Simulation summary

formula	symmetry	system	theory	remark	result
Si2Cl6 adsorbed on Ni/Si-terminated NiSi(111) precovered with 1.9 (Cp) per nm²	-	1.54 nm² cell	rev-vdW-DF2	this method missed its lab check on clean surfaces	adsorption energy E_ads (negative = bound) -0.67 eV
MgO	Fm-3m	Au on Mg's site, charge 0, spin 1/2, about D4h symmetry, nucleus: Mg with 6 O at 2.04 to 2.11 Å, 4.24 Å from the atom with the most spin, mean of 4 alike	PBEsol on HSE06 geometries	-	²⁵Mg NQCC -1.20 MHz; spin density integrated over the atom's Voronoi cell 0.008 electrons
corundum (alumina)	-	Si–H defect pair (Si(Al)–H(i)), spin-polarized, total moment 1 μB at charge state +1 and 0 μB at charge state 0, not the lowest-energy structure but a metastable one at charge state 0	DD-r2SCAN + one-dimensional multiphonon theory with HSE06 coupling	one charge is never the lowest (negative U); other routes probably dominate; such values missed their lab check badly, and real capture can be far faster	direct MPE electron capture cross section at room temperature (initial charge +1) 6.6e-17 cm²
α-cristobalite SiO2(101) with 2.4 OSiMe3 and 2.4 OH per nm²	-	N atom (in a molecule with no bond to the surface; bonded to 2 C and Zr; one of 4 alike) of intact adsorbed Zr(NEtMe)4, coverage 0.61 per nm²	PBEsol ΔSCF on r2SCAN+rVV10 geometries	not checked against measurements; one of several forms of this termination	N 1s core-level shift with respect to N bound to 2 C and Zr in gaseous Zr(NEtMe)4 -0.82 eV
substitutional Hf on the B site (Hf_B) in freestanding monolayer h-BN	-	-	rev-vdW-DF2	depends on the cell's size; the electrons may not be bound; the conduction band edge is a weakly bound state; such values missed their lab check	acceptor level (0/1-) below E_c -0.35 eV
Sc segregated to the coincidence interface between Mo(001) and TiN(001)	-	1 solute per 0.79 nm², 8:9 surface unit cell match, twist angle 45°, TiN strain -0.7% and -0.7%	GGA-PBEsol	not checked against measurements; an idealized interface, with no sites tried inside the TiN	energy change on moving the solute from a substitutional site in bulk Mo to the most stable segregation site -1.24 eV
monoclinic hafnium oxide	-	Si–Ta defect pair (Si(Hf)–Ta(Hf)), charge -1, atom: O with 1 Ta at 2.02 Å and 2 Hf at 2.10 to 2.12 Å, 2.0 Å from the defect	PBEsol ΔSCF on r2SCAN geometries	such values missed their lab check	O 1s core-level shift relative to the same site in the perfect crystal -0.57 eV; O 1s core-level shift with respect to the site-averaged pristine bulk value -0.33 eV
isolated Ge adatom on Cu(100)	-	-	transition-state theory on PBEsol with r2SCAN+rVV10's prefactor	the same calculation in r2SCAN+rVV10 missed its lab check on barriers; the prefactor is assumed, and may be tenfold off	site-exchange rate per path with a top-layer atom, 25 °C 0.48 s⁻¹; site-exchange rate per path with a top-layer atom, 100 °C 190 s⁻¹; site-exchange rate per path with a top-layer atom, 250 °C 170000 s⁻¹; site-exchange rate per path with a top-layer atom, 400 °C 7.5e+06 s⁻¹
wurtzite AlN	P63mc	B on Al's site next to interstitial H, charge 0, spin 1/2, about Cs symmetry, nucleus: Al with 4 N at 1.89 to 1.93 Å, 3.13 Å from the atom with the most spin, mean of 2 alike	r2SCAN on HSE06 geometries	this charge is never the stable one	²⁷Al quadrupolar coupling constant 1.87 MHz; spin density integrated over the atom's Voronoi cell 0.013 electrons
bare SnO2(110) in the rutile structure	-	ordered monolayer of the thiol C6HF5S (R-SH → RS* + H*, R = pentafluorophenyl, H* on a surface anion)	rev-vdW-DF2	this kind of calculation missed its lab check; sensitive to the slab's thickness	most stable coverage by energy per molecule (among 1.86, 2.33 and 3.11) 1.86 molecules/nm²
gas-phase abstraction reaction of WOF4 with SiH3 to give WOF3 and SiH3F	-	-	r2SCAN-D4//ωB97X-D3(BJ)	the same calculation in ωB97M-V missed its lab check on activation energies; a lower saddle may exist; strong spin-orbit coupling is left out	ΔH‡ (298 K, doublet path, vs. separated reactants) 13.9 kJ mol⁻¹
4H-SiC	P63mc	interstitial Pt, 4H polytype, charge +1, spin 1/2, about C1 symmetry, nucleus: C with 4 Si at 1.88 to 1.90 Å, 2.99 Å from the atom with the most spin	PBEsol on HSE06 geometries	-	isotropic HFCC for ¹³C 20.3 MHz; anisotropic ¹³C HFC A_aniso (A∥ = A_iso + 2A_aniso) 3.69 MHz; spin density integrated over the atom's Voronoi cell 0.037 electrons